Computed values

1. Si2H6 adsorbed on bare Ir(111), coverage 0.98 per nm², reacted: split into Si2H2 (on Ir) and 4 × H (on Ir), 4 Si-H bonds opened: RPBE (remark: the same calculation in r2SCAN+rVV10 missed its lab check) reactive chemisorption energy, gas-phase reference (negative = exothermic) -4.23 eV